{"formula": "NbMoB (101) surface", "sg": "Cmcm, No. 63", "xc": "r²SCAN", "surface energy [J/m2]": 3.1}
{"formula": "B-Ta₂O₅", "sg": "C2/c, No. 15", "xc": "r²SCAN+rVV10", "magnetic moment [μB/atom]": 0.0}
{"formula": "ordered Hg₀.₅Zn₀.₅Se₀.₅S₀.₅", "sg": "R3m, No. 160", "xc": "strained cells' levels (r²SCAN, without spin-orbit coupling)", "holes' deformation potential [eV]": 2.9}
{"formula": "ErIrGe₂ (101) surface", "sg": "Immm, No. 71", "xc": "r²SCAN", "surface energy [J/m2]": 1.5}